Ge grown at 900 °C and doped with Ga to 10^20.58 cm⁻³ | r2SCAN (remark: an upper limit) | log10 of the compensating charge per cm³ 12
tantalum-doped WS2 with a dopant concentration of 10^20.35 cm⁻³, grown at 700 °C and anion share 0.6 | r2SCAN (remark: an upper limit) | log10 of the compensating charge per cm³ 12